{"formula": "Cu2HgS3SeSn", "sg": "Cm", "case": "point defect La_Hg, at the chemical potential limit most favorable to the defect", "xc": "r2SCAN with HSE06 band edges", "formation energy with the Fermi level at midgap [eV]": 1.24}